The etch step (*O)3Si(OH) + HF(g) → (*O)2SiF(OH) + *OH (HF breaking the Si-O back bond, with a neighbouring group of the surface as the proton's relay) on amorphous SiO2 with 1.4 free OH per nm² (at the Si that starts bonded to O at 1.62, O at 1.64, O at 1.64 and O at 1.66 Å, whose 1.64 Å bond breaks, 1.45 nm² cell) was studied in r²SCAN+rVV10 (remark: this method missed its lab check on barriers; one patch of a glass that a learned potential made; one site of one small amorphous model; other bonds change too; the surface is metastable, as it has a lower form), where its activation energy E_a with respect to the adsorbed reactant state equals 1.53 eV, its saddle-point energy relative to the separated-reactant asymptote equals 0.88 eV and its reverse barrier equals 2.01 eV.